Simulation summary

| Compound | Symmetry | Theory | Volume [Å³/atom] |
|---|---|---|---|
| hexagonal N22 Nb3 Si8 Ti2 W5 | P-6m2 | r2SCAN meta-GGA | 10.4 |
| monoclinic Br5 Ge2 Li1 | C2/m | r²SCAN+rVV10 | 27.7 |
| cubic B1 Ca2 Pt6 | Fm-3m | r2SCAN meta-GGA | 15.9 |
| orthorhombic Al6 Ga2 P6 S3 | Cmc2_1 | r²SCANh | 21.1 |
| hexagonal Hf1 In1 Lu1 N1 | P6_3mc | DFT (PBEsol) | 17.5 |
| In4BiTe2 | I41/amd | r²SCAN+rVV10 | 32.4 |
| monoclinic Cd1 Rb2 Si1 Te4 | C2 | r²SCAN+rVV10 | 38.4 |
| hexagonal Se1 Zr1 | P6_3/mmc | r2SCAN meta-GGA | 20.4 |
| rhombohedral Ba2 Mg17 | R-3m | r2SCAN meta-GGA | 26.5 |
| Ag2HgZn2 | I4mm | r²SCAN+rVV10 | 16.5 |
| rhombohedral Ba1 S8 Sn7 | R3 | r²SCAN+rVV10 | 27.0 |
| trigonal N1 Na2 Sr2 | P-3m1 | r²SCAN+rVV10 | 33.0 |